CaMgAu2 in R-3m, (11-20) surface, 11.6 Å film; DFT-HSE06; E_vac − E_F 3.53 eV
MgMnGe in P4/nmm, #129, (100) slab, 9.6 Å thick film; DFT-PBEsol; E_vac − E_F 4.33 eV
Ag3CuAl3 in I4mm, #107, (110) slab, 6.3 Å thick film; DFT-PBEsol; E_vac − E_F 4.49 eV
YbRu2Si2, (100)-oriented film, t ≈ 8 Å, outermost Ru atoms replaced with Co; DFT-HSE06 (remark: doubtful); E_vac − E_F 4.12 eV
LaPtPdIn, (10-10)-oriented film, ≈8-Å-thick layer; rMS-RPBEl; E_vac − E_F 3.25 eV
MnCuGa in P-6m2, #187, (11-20) slab, 4.1 Å thick film; DFT-HSE06; E_vac − E_F 4.36 eV
ScAuAg, (110)-oriented film, t ≈ 7 Å, outermost Ag atoms replaced with Cu; DFT-PBEsol; E_vac − E_F 4.02 eV
Ti2VGe2 in P4/mbm, #127, (100) slab, 6.5 Å thick film; DFT-r2SCAN; E_vac − E_F 4.03 eV
SrCu in R-3m, #166, (11-20) slab, 8.5 Å thick film; DFT-r2SCAN; E_vac − E_F 2.79 eV
W4Mo3 in R3m, #160, (11-20) slab, 11.1 Å thick film; optPBE-vdW; E_vac − E_F 4.78 eV
LaIrIn2 in Cmcm, #63, (010) slab, 15.3 Å thick film; DFT-HSE06; E_vac − E_F 3.16 eV
W7Ag in Cmmm, #65, (100) slab, 7.9 Å thick film; DFT-HSE06; E_vac − E_F 4.17 eV
YIn6, (100)-oriented film, ≈10-Å-thick layer; vdW-DF3-opt1; E_vac − E_F 4.12 eV
InVSe2 in P-6m2, #187, (11-20) slab, 6.6 Å thick film; DFT (LDA); E_vac − E_F 4.84 eV
Sr2Pd2Al in Fdd2, #43, (100) slab, 7.7 Å thick film; DFT-r2SCAN; E_vac − E_F 2.94 eV
La2Pd6Sn in P-3m1, #164, (10-10) slab, 9.9 Å thick film; DFT-r2SCAN; E_vac − E_F 3.31 eV